Simulation summary

Crystal; Symmetry; Case; Theory; Remark; Result
(100) PbFCl-type BaFI surface; -; 6.9 Å film; HSE06 hybrid DFT; -; electron affinity 1.40 eV
AuCu4Zn4; I4/mmm; substitutional Ag impurity at the Zn site, 1 in 12; r²SCAN+SOC; doubtful; density of states within about 0.4 eV of the Fermi level 0.290 states/eV per atom
(001) BiInSe3 surface; Pnma; 13.5 Å film; HSE06 hybrid DFT; -; "mean distance to the nearest neighbour 2.656 Å; distance between the film's outermost nuclei 12.64 Å; shortest distance between two atoms 2.632 Å"
Nb4Mo3Cr; P4/mmm; (110) surface, 11.2 Å film; HSE12; -; work function 4.60 eV
MgNi6In5; C2/m; -; GGA-PBEsol; -; bulk modulus 130 GPa
β-cobalt aluminide; -; substitutional Si impurity at the Al site, 1 in 16; HSE06 hybrid DFT; -; substitution energy 0.51 eV
YSc2InN4; Pmmm; neutral vacancy on the Sc sublattice, 32-atom cell; GGA-PBEsol; doubtful: the moment doesn't fit the electron count, so bands are partly filled on this k-mesh; "net spin moment of the cell 1.758 μB; largest spin moment on one atom 0.129 μB"
La3Cu; P4/mmm; -; GGA-PBEsol; without LO-TO splitting; highest zone-center phonon frequency 111 cm⁻¹
Al3BAs3P; Cm; -; PET-MAD-S 1.6 (machine-learned potential); -; bulk modulus 81 GPa
TiP2O6F2; P-3; -; HSE06+D3; -; volume 13.0 Å³ per atom
(100) TiV3 surface; P4/nmm; 8.9 Å film; HSE06 hybrid DFT; -; work function 3.50 eV
BaNiO2; P3121; -; r2SCAN meta-GGA; -; bulk modulus 94 GPa
rhombohedral BaBiO3; R-3; Y substituting for Ba, 1 in 6; HSE06 hybrid DFT; -; "calculated widest gap near the Fermi level 0.676 eV; calculated gap between filled and empty levels 0.000 eV"
half-Heusler TiPtGe; F-43m; substitutional Lu impurity at the Pt site, 6.25% Lu; r2SCAN meta-GGA; doubtful: the cell's symmetry or starting geometry may have kept it from a lower structure; "mean distance from the doped site to its 8 nearest neighbours 2.747 Å; change in volume per atom 2.329 %"
CoSb2O3Br2; P-1; sheet, 2 layers; r2SCAN meta-GGA; "not the ground state; doubtful"; mean electron effective mass 2.85 electron masses
FeCo4Pt5; Pmmm; -; MACE-MPA-0 (machine-learned potential); -; lowest optical phonon at the zone centre (negative if imaginary) 49.50 cm⁻¹
(110) LiHTe surface; Pmc21; 11.2 Å film; r²SCAN+D4; doubtful: it includes the strain energy of another functional's geometry; surface energy 0.21 J/m²
NbRu2Al; Fm-3m; Cu substituting for Al, 1 in 8; r²SCAN+rVV10; -; density of states within about 0.4 eV of the Fermi level 0.373 states/eV per atom
VMnAl2; P4/mmm; neutral Al-on-V antisite, 32-atom cell, from the pure elements; r2SCAN meta-GGA; doubtful; formation energy 0.10 eV
orthorhombic BaH4P2O8; -; neutral vacancy on the H sublattice (site 2 of 2), 60-atom cell; PBEsol+SOC; -; "net spin moment of the cell 1.001 μB; largest spin moment on one atom 0.453 μB; largest orbital moment on one atom, in size 0.003 μB"
Ba2P7Br; P21/m; neutral vacancy on the P sublattice (site 3 of 5), 40-atom cell, from the pure elements; r2SCAN meta-GGA; -; formation energy 2.46 eV
(010) TiAlNb2C4 surface; C2/m; 6.2 Å film; r2SCAN meta-GGA; -; density of states within about 0.2 eV of the Fermi level 0.327 states/eV per atom
(010) CaLaCuTe3 surface; P21/m; 6.4 Å film; HSE03; doubtful: it includes the strain energy of another functional's geometry; surface energy 0.64 J/m²
Sc6InAl5; C2/m; substitutional Ga impurity at the Al site (site 3 of 3), 1 in 10; HSE06 hybrid DFT; doubtful: it includes the strain energy of another functional's geometry; substitution energy -0.21 eV
α-arsenic tritelluride; C2/m; substitutional Co impurity at the Te site (site 3 of 3), 1 in 18; r²SCAN+rVV10; doubtful; substitution energy 1.90 eV
hafnium triselenide (HfSe3); P21/m; substitutional Rh impurity at the Se site (site 1 of 3), 1 in 24; PET-OMat-S+D3(BJ) (machine-learned potential); -; substitution energy 1.43 eV
B2 RhIn; -; -; MS2; -; density of states within about 0.4 eV of the Fermi level 0.503 states/eV per atom
NaGeP; R3m; -; GGA-PBEsol; -; "calculated widest gap near the Fermi level 0.590 eV; calculated gap between filled and empty levels 0.590 eV"
zinc-blende MgSe; F-43m; Te substituting for Mg, 1 in 27; r²SCAN+D3(BJ); doubtful: it includes the strain energy of another functional's geometry; substitution energy 4.49 eV
Sr2CaPd3Sb4; P-4m2; neutral antisite Pd on the Sb sublattice (site 2 of 3), 30-atom cell; r2SCAN meta-GGA; -; density of states within about 0.4 eV of the Fermi level 0.425 states/eV per atom
Sn5Ge7; P3; substitutional B impurity at the Ge site (next to 4 Sn), 1 in 21; HSE06 hybrid DFT; -; substitution energy 1.03 eV
(110) Heusler MgNi2In surface; -; 8.6 Å film; MGGAC; -; work function 4.37 eV